Calculated properties

We ran DFT (r2SCAN) on the recoil ejection of SiH from the surface of Si(100)-2×1 fully covered by H-Si-Si-H dimers (kick along the outward normal to the group SiH as a whole, which has 3 Si-Si bonds to the surface and whose Si lies 1.39 Å below the highest atom, 1.18 nm² cell at 0 K) and found that its mean length of its Si-Si bonds to the surface (before the kick) is 2.38 Å, its Si-H bond length within the group (before the kick) is 1.49 Å and its total Bader charge of the group (before the kick) is -0.01 e.